{"compound": "ordered InP0.5Sb0.5", "space_group": "P3m1, trigonal", "method": "PBE+SOC", "density of states within about 0.2 eV of the Fermi level [states/eV per atom]": 0.046}